First-principles data

[r2SCAN meta-GGA] Hf3La4 (No. 139): density of states within about 0.4 eV of the Fermi level = 1.280 states/eV per atom
[AK13] Zn4Cd2S3Se3 (No. 6), neutral S vacancy (site 2 of 3), 24-atom cell: calculated widest gap near the Fermi level = 2.054 eV, calculated gap between filled and empty levels = 2.054 eV
[DFT (PBEsol)] Sn4Si4C5Ge3 (No. 1), neutral Si vacancy (site 1 of 4), 32-atom cell: mean outward shift of the defect site's first shell of neighbours = -0.438 Å, largest shift of a host atom = 1.962 Å
[DFT (PBEsol)] GaZn2PN4 (No. 31): transverse speed of sound in a polycrystal = 4.253 km/s, elastic Debye temperature = 642.5 K
[r2SCAN meta-GGA] Zr6Sn2O (P4/mnc), neutral Sn vacancy, 36-atom cell: density of states within about 0.4 eV of the Fermi level = 0.753 states/eV per atom
[DFT (PBEsol)] ordered Na2AgP0.5Sb0.5 (No. 38), neutral P vacancy, 32-atom cell, from the pure elements: defect formation energy = 2.02 eV
[HSE06 hybrid DFT] K2NaFeO3 (Cmme), Br substituting for O (next to 1 Fe), 1 in 12: calculated widest gap near the Fermi level = 2.533 eV, calculated gap between filled and empty levels = 2.533 eV, net spin moment of the cell = 1 μB, largest spin moment on one atom = 3.882 μB
[vdW-DF-cx] Mg9Zr3Zn2Cu22 (P31m), far pair: density of states within about 0.4 eV of the Fermi level = 0.406 states/eV per atom